{"formula": "S-phase Al2CuMg", "case": "(011) single crystal, in-plane transport perpendicular to [100], fully diffuse surface scattering (p = 0)", "xc": "r²SCAN + a Boltzmann size-effect model", "remark": "not checked against measurements; its bulk resistivity comes from a calculation that missed its lab check", "ρ(295 K) of a square wire, w = h = 5 nm [uOhm cm]": 38.9, "ρ(295 K) of a square wire, w = h = 10 nm [uOhm cm]": 23.1, "ρ(295 K) of a square wire, w = h = 20 nm [uOhm cm]": 15.0}
{"formula": "TiNi2Cu", "sg": "Pmmn, #59", "case": "top surface (010), transport along [100], monocrystalline, completely diffuse boundary scattering, cell chosen with a < b", "xc": "r²SCAN + a Boltzmann size-effect model", "remark": "not checked against measurements; its bulk resistivity comes from a calculation that missed its lab check", "ρ(295 K) of a square wire, w = h = 5 nm [uOhm cm]": 29.4, "ρ(295 K) of a square wire, w = h = 10 nm [uOhm cm]": 19.4, "ρ(295 K) of a square wire, w = h = 20 nm [uOhm cm]": 14.5}
{"formula": "L12 LuGa3", "case": "J ∥ [001] on (110), single crystal, Fuchs-Sondheimer-type diffuse surfaces with p = 0", "xc": "r²SCAN + a Boltzmann size-effect model", "remark": "not checked against measurements; its bulk resistivity comes from a calculation that missed its lab check", "ρ(295 K) of a square wire, w = h = 5 nm [uOhm cm]": 31.7, "ρ(295 K) of a square wire, w = h = 10 nm [uOhm cm]": 22.1, "ρ(295 K) of a square wire, w = h = 20 nm [uOhm cm]": 17.1}
{"formula": "ScRuSi", "sg": "Pnma", "case": "averaged over orientations, single crystal with fully diffuse surfaces", "xc": "PBEsol + a Boltzmann size-effect model", "remark": "not checked against measurements; its bulk resistivity comes from a calculation that missed its lab check", "ρ(295 K) of a square wire, w = h = 5 nm [uOhm cm]": 106, "ρ(295 K) of a square wire, w = h = 10 nm [uOhm cm]": 89.7, "ρ(295 K) of a square wire, w = h = 20 nm [uOhm cm]": 82.3, "ρ(295 K) of a square wire, w = h = 50 nm [uOhm cm]": 78.0}
{"formula": "LuGe2", "sg": "Cmcm, #63", "case": "J ∥ [001] on (100), single crystal, Fuchs-Sondheimer-type diffuse surfaces with p = 0", "xc": "r²SCAN + a Boltzmann size-effect model", "remark": "not checked against measurements; its bulk resistivity comes from a calculation that missed its lab check", "ρ(295 K) of a square wire, w = h = 5 nm [uOhm cm]": 33.3, "ρ(295 K) of a square wire, w = h = 10 nm [uOhm cm]": 24.4, "ρ(295 K) of a square wire, w = h = 20 nm [uOhm cm]": 20.1}
{"formula": "Ti2AlN", "sg": "P63/mmc, #194", "case": "(10-10) single crystal, in-plane transport perpendicular to [-12-10], fully diffuse surface scattering (p = 0)", "xc": "r²SCAN + a Boltzmann size-effect model", "remark": "not checked against measurements; its bulk resistivity comes from a calculation that missed its lab check", "ρ(295 K) of a square wire, w = h = 5 nm [uOhm cm]": 40.7, "ρ(295 K) of a square wire, w = h = 10 nm [uOhm cm]": 33.1, "ρ(295 K) of a square wire, w = h = 20 nm [uOhm cm]": 28.7}
{"formula": "Heusler MgNi2In", "sg": "Fm-3m, #225", "case": "grain-boundary-free, perfectly rough surfaces (p = 0), orientationally averaged", "xc": "PBEsol + a Boltzmann size-effect model", "remark": "not checked against measurements; its bulk resistivity comes from a calculation that missed its lab check", "ρ(295 K) of a square wire, w = h = 5 nm [uOhm cm]": 21.8, "ρ(295 K) of a square wire, w = h = 10 nm [uOhm cm]": 14.1, "ρ(295 K) of a square wire, w = h = 20 nm [uOhm cm]": 10.1, "ρ(295 K) of a square wire, w = h = 50 nm [uOhm cm]": 7.67}
{"formula": "fcc aluminium", "case": "grain-boundary-free, perfectly rough surfaces (p = 0), orientationally averaged", "xc": "RPBE + a Boltzmann size-effect model", "remark": "not checked against measurements", "ρ(295 K) of a square wire, w = h = 5 nm [uOhm cm]": 12.3, "ρ(295 K) of a square wire, w = h = 10 nm [uOhm cm]": 7.46, "ρ(295 K) of a square wire, w = h = 20 nm [uOhm cm]": 4.96, "ρ(295 K) of a square wire, w = h = 50 nm [uOhm cm]": 3.45}
{"formula": "LiRuIn2", "sg": "Fm-3m, #225", "case": "(110) single crystal, in-plane transport perpendicular to [1-10], fully diffuse surface scattering (p = 0)", "xc": "r²SCAN + a Boltzmann size-effect model", "remark": "not checked against measurements; its bulk resistivity comes from a calculation that missed its lab check", "ρ(295 K) of a square wire, w = h = 5 nm [uOhm cm]": 33.6, "ρ(295 K) of a square wire, w = h = 10 nm [uOhm cm]": 22.3, "ρ(295 K) of a square wire, w = h = 20 nm [uOhm cm]": 16.6}
{"formula": "anti-post-perovskite V3PN", "case": "grain-boundary-free, perfectly rough surfaces (p = 0), orientationally averaged", "xc": "PBEsol + a Boltzmann size-effect model", "remark": "not checked against measurements; its bulk resistivity comes from a calculation that missed its lab check; the mean free path is too short for Boltzmann transport to be reliable", "ρ(295 K) of a square wire, w = h = 5 nm [uOhm cm]": 105, "ρ(295 K) of a square wire, w = h = 10 nm [uOhm cm]": 93.1, "ρ(295 K) of a square wire, w = h = 20 nm [uOhm cm]": 87.5, "ρ(295 K) of a square wire, w = h = 50 nm [uOhm cm]": 84.4}
{"formula": "ZrAu3", "sg": "Pmmn, #59", "case": "(011) top surface, in-plane current perpendicular to [100], single crystal, fully diffuse surfaces, setting with a < b", "xc": "r²SCAN + a Boltzmann size-effect model", "remark": "not checked against measurements; its bulk resistivity comes from a calculation that missed its lab check", "ρ(295 K) of a square wire, w = h = 5 nm [uOhm cm]": 56.6, "ρ(295 K) of a square wire, w = h = 10 nm [uOhm cm]": 42.4, "ρ(295 K) of a square wire, w = h = 20 nm [uOhm cm]": 35.3}
{"formula": "LuPd2Si2", "sg": "I4/mmm, #139", "case": "J ∥ [1-10] on (111), single crystal, Fuchs-Sondheimer-type diffuse surfaces with p = 0", "xc": "r²SCAN + a Boltzmann size-effect model", "remark": "not checked against measurements; its bulk resistivity comes from a calculation that missed its lab check", "ρ(295 K) of a square wire, w = h = 5 nm [uOhm cm]": 48.3, "ρ(295 K) of a square wire, w = h = 10 nm [uOhm cm]": 35.9, "ρ(295 K) of a square wire, w = h = 20 nm [uOhm cm]": 29.0}
{"formula": "Os2Al3", "sg": "I4/mmm, #139", "case": "(101) single crystal, in-plane transport perpendicular to [010], fully diffuse surface scattering (p = 0)", "xc": "r²SCAN + a Boltzmann size-effect model", "remark": "not checked against measurements; its bulk resistivity comes from a calculation that missed its lab check", "ρ(295 K) of a square wire, w = h = 5 nm [uOhm cm]": 135, "ρ(295 K) of a square wire, w = h = 10 nm [uOhm cm]": 85.2, "ρ(295 K) of a square wire, w = h = 20 nm [uOhm cm]": 61.1}
{"formula": "hafnium lead carbide MAX phase", "case": "J ∥ [-12-10] on (10-11), single crystal, Fuchs-Sondheimer-type diffuse surfaces with p = 0", "xc": "r²SCAN + a Boltzmann size-effect model", "remark": "not checked against measurements; its bulk resistivity comes from a calculation that missed its lab check", "ρ(295 K) of a square wire, w = h = 5 nm [uOhm cm]": 27.1, "ρ(295 K) of a square wire, w = h = 10 nm [uOhm cm]": 19.7, "ρ(295 K) of a square wire, w = h = 20 nm [uOhm cm]": 15.9}
{"formula": "delta-dinickel silicide", "case": "(101) single crystal, in-plane transport perpendicular to [010], fully diffuse surface scattering (p = 0)", "xc": "r²SCAN + a Boltzmann size-effect model", "remark": "not checked against measurements; its bulk resistivity comes from a calculation that missed its lab check", "ρ(295 K) of a square wire, w = h = 5 nm [uOhm cm]": 44.5, "ρ(295 K) of a square wire, w = h = 10 nm [uOhm cm]": 31.6, "ρ(295 K) of a square wire, w = h = 20 nm [uOhm cm]": 25.2}
{"formula": "B2 ScPd", "case": "(001) single crystal, in-plane transport perpendicular to [100], fully diffuse surface scattering (p = 0)", "xc": "r²SCAN + a Boltzmann size-effect model", "remark": "not checked against measurements; its bulk resistivity comes from a calculation that missed its lab check", "ρ(295 K) of a square wire, w = h = 5 nm [uOhm cm]": 19.3, "ρ(295 K) of a square wire, w = h = 10 nm [uOhm cm]": 14.9, "ρ(295 K) of a square wire, w = h = 20 nm [uOhm cm]": 12.6}
{"formula": "Ta2Si", "sg": "I4/mcm", "case": "averaged over orientations, single crystal with fully diffuse surfaces", "xc": "r²SCAN with spin–orbit coupling + a Boltzmann size-effect model", "remark": "not checked against measurements; its bulk resistivity comes from a calculation that missed its lab check", "ρ(295 K) of a square wire, w = h = 5 nm [uOhm cm]": 88.1, "ρ(295 K) of a square wire, w = h = 10 nm [uOhm cm]": 63.4, "ρ(295 K) of a square wire, w = h = 20 nm [uOhm cm]": 51.1, "ρ(295 K) of a square wire, w = h = 50 nm [uOhm cm]": 44.2}
{"formula": "D022 HfGa3", "sg": "I4/mmm, #139", "case": "(100) single crystal, in-plane transport perpendicular to [010], fully diffuse surface scattering (p = 0)", "xc": "r²SCAN + a Boltzmann size-effect model", "remark": "not checked against measurements; its bulk resistivity comes from a calculation that missed its lab check", "ρ(295 K) of a square wire, w = h = 5 nm [uOhm cm]": 38.9, "ρ(295 K) of a square wire, w = h = 10 nm [uOhm cm]": 25.8, "ρ(295 K) of a square wire, w = h = 20 nm [uOhm cm]": 19.0}
{"formula": "B2 ruthenium monoaluminide", "case": "J ∥ [001] on (110), single crystal, Fuchs-Sondheimer-type diffuse surfaces with p = 0", "xc": "r²SCAN + a Boltzmann size-effect model", "remark": "not checked against measurements; its bulk resistivity comes from a calculation that missed its lab check", "ρ(295 K) of a square wire, w = h = 5 nm [uOhm cm]": 14.4, "ρ(295 K) of a square wire, w = h = 10 nm [uOhm cm]": 10.5, "ρ(295 K) of a square wire, w = h = 20 nm [uOhm cm]": 8.54}
{"formula": "V2B3", "sg": "Cmcm, #63", "case": "(101) single crystal, in-plane transport perpendicular to [10-1], fully diffuse surface scattering (p = 0)", "xc": "r²SCAN + a Boltzmann size-effect model", "remark": "not checked against measurements; its bulk resistivity comes from a calculation that missed its lab check", "ρ(295 K) of a square wire, w = h = 5 nm [uOhm cm]": 42.6, "ρ(295 K) of a square wire, w = h = 10 nm [uOhm cm]": 29.4, "ρ(295 K) of a square wire, w = h = 20 nm [uOhm cm]": 22.8}
{"formula": "Pt5AgSi", "sg": "P4/mmm, #123", "case": "J ∥ [1-10] on (111), single crystal, Fuchs-Sondheimer-type diffuse surfaces with p = 0", "xc": "r²SCAN + a Boltzmann size-effect model", "remark": "not checked against measurements; its bulk resistivity comes from a calculation that missed its lab check", "ρ(295 K) of a square wire, w = h = 5 nm [uOhm cm]": 26.1, "ρ(295 K) of a square wire, w = h = 10 nm [uOhm cm]": 19.4, "ρ(295 K) of a square wire, w = h = 20 nm [uOhm cm]": 15.9}
{"formula": "MoP", "sg": "P-6m2", "case": "averaged over orientations, single crystal with fully diffuse surfaces", "xc": "PBEsol + a Boltzmann size-effect model", "remark": "not checked against measurements; its bulk resistivity comes from a calculation that missed its lab check", "ρ(295 K) of a square wire, w = h = 5 nm [uOhm cm]": 32.3, "ρ(295 K) of a square wire, w = h = 10 nm [uOhm cm]": 21.1, "ρ(295 K) of a square wire, w = h = 20 nm [uOhm cm]": 15.4, "ρ(295 K) of a square wire, w = h = 50 nm [uOhm cm]": 12.1}
{"formula": "fluorite-type cobalt disilicide", "case": "J ∥ [110] on (001), single crystal, Fuchs-Sondheimer-type diffuse surfaces with p = 0", "xc": "r²SCAN + a Boltzmann size-effect model", "remark": "not checked against measurements; its bulk resistivity comes from a calculation that missed its lab check", "ρ(295 K) of a square wire, w = h = 5 nm [uOhm cm]": 28.4, "ρ(295 K) of a square wire, w = h = 10 nm [uOhm cm]": 18.2, "ρ(295 K) of a square wire, w = h = 20 nm [uOhm cm]": 13.2}
{"formula": "LiPt7", "sg": "Fm-3m, #225", "case": "grain-boundary-free, perfectly rough surfaces (p = 0), orientationally averaged", "xc": "r²SCAN with spin–orbit coupling + a Boltzmann size-effect model", "remark": "not checked against measurements; its bulk resistivity comes from a calculation that missed its lab check", "ρ(295 K) of a square wire, w = h = 5 nm [uOhm cm]": 27.8, "ρ(295 K) of a square wire, w = h = 10 nm [uOhm cm]": 21.2, "ρ(295 K) of a square wire, w = h = 20 nm [uOhm cm]": 17.9, "ρ(295 K) of a square wire, w = h = 50 nm [uOhm cm]": 16.1}
{"formula": "Al6Re", "sg": "Cmcm, #63", "case": "(001) single crystal, in-plane transport perpendicular to [110], fully diffuse surface scattering (p = 0)", "xc": "r²SCAN + a Boltzmann size-effect model", "remark": "not checked against measurements; its bulk resistivity comes from a calculation that missed its lab check", "ρ(295 K) of a square wire, w = h = 5 nm [uOhm cm]": 139, "ρ(295 K) of a square wire, w = h = 10 nm [uOhm cm]": 97.3, "ρ(295 K) of a square wire, w = h = 20 nm [uOhm cm]": 77.0}
{"formula": "Re3N", "sg": "P-6m2, #187", "case": "(11-20) single crystal, in-plane transport perpendicular to [1-100], fully diffuse surface scattering (p = 0)", "xc": "r²SCAN + a Boltzmann size-effect model", "remark": "not checked against measurements; its bulk resistivity comes from a calculation that missed its lab check", "ρ(295 K) of a square wire, w = h = 5 nm [uOhm cm]": 16.5, "ρ(295 K) of a square wire, w = h = 10 nm [uOhm cm]": 13.5, "ρ(295 K) of a square wire, w = h = 20 nm [uOhm cm]": 12.1}
{"formula": "ZrNi2Si2", "sg": "I4/mmm, #139", "case": "J ∥ [010] on (100), single crystal, Fuchs-Sondheimer-type diffuse surfaces with p = 0", "xc": "r²SCAN + a Boltzmann size-effect model", "remark": "not checked against measurements; its bulk resistivity comes from a calculation that missed its lab check", "ρ(295 K) of a square wire, w = h = 5 nm [uOhm cm]": 44.5, "ρ(295 K) of a square wire, w = h = 10 nm [uOhm cm]": 29.7, "ρ(295 K) of a square wire, w = h = 20 nm [uOhm cm]": 22.3}
{"formula": "LuNi4B", "sg": "P6/mmm, #191", "case": "J ∥ [-12-10] on (10-10), single crystal, Fuchs-Sondheimer-type diffuse surfaces with p = 0", "xc": "r²SCAN + a Boltzmann size-effect model", "remark": "not checked against measurements; its bulk resistivity comes from a calculation that missed its lab check", "ρ(295 K) of a square wire, w = h = 5 nm [uOhm cm]": 61.0, "ρ(295 K) of a square wire, w = h = 10 nm [uOhm cm]": 44.1, "ρ(295 K) of a square wire, w = h = 20 nm [uOhm cm]": 35.2}
{"formula": "D022 VNi3", "sg": "I4/mmm, #139", "case": "(101) single crystal, in-plane transport perpendicular to [010], fully diffuse surface scattering (p = 0)", "xc": "r²SCAN + a Boltzmann size-effect model", "remark": "not checked against measurements; its bulk resistivity comes from a calculation that missed its lab check", "ρ(295 K) of a square wire, w = h = 5 nm [uOhm cm]": 35.2, "ρ(295 K) of a square wire, w = h = 10 nm [uOhm cm]": 23.6, "ρ(295 K) of a square wire, w = h = 20 nm [uOhm cm]": 17.9}
{"formula": "L10 PtZn", "case": "(001) single crystal, in-plane transport perpendicular to [100], fully diffuse surface scattering (p = 0)", "xc": "r²SCAN + a Boltzmann size-effect model", "remark": "not checked against measurements; its bulk resistivity comes from a calculation that missed its lab check", "ρ(295 K) of a square wire, w = h = 5 nm [uOhm cm]": 35.5, "ρ(295 K) of a square wire, w = h = 10 nm [uOhm cm]": 20.0, "ρ(295 K) of a square wire, w = h = 20 nm [uOhm cm]": 11.9}
{"formula": "SrPt3Al2", "sg": "P6/mmm, #191", "case": "(11-20) single crystal, in-plane transport perpendicular to [0001], fully diffuse surface scattering (p = 0)", "xc": "PBEsol + a Boltzmann size-effect model", "remark": "not checked against measurements; its bulk resistivity comes from a calculation that missed its lab check; the lattice has imaginary phonons at 295 K in one or more functionals", "ρ(295 K) of a square wire, w = h = 5 nm [uOhm cm]": 109, "ρ(295 K) of a square wire, w = h = 10 nm [uOhm cm]": 66.5, "ρ(295 K) of a square wire, w = h = 20 nm [uOhm cm]": 45.4}
{"formula": "YRu2Si2", "sg": "I4/mmm", "case": "averaged over orientations, single crystal with fully diffuse surfaces", "xc": "r²SCAN with spin–orbit coupling + a Boltzmann size-effect model", "remark": "not checked against measurements; its bulk resistivity comes from a calculation that missed its lab check", "ρ(295 K) of a square wire, w = h = 5 nm [uOhm cm]": 43.6, "ρ(295 K) of a square wire, w = h = 10 nm [uOhm cm]": 29.5, "ρ(295 K) of a square wire, w = h = 20 nm [uOhm cm]": 22.5, "ρ(295 K) of a square wire, w = h = 50 nm [uOhm cm]": 18.5}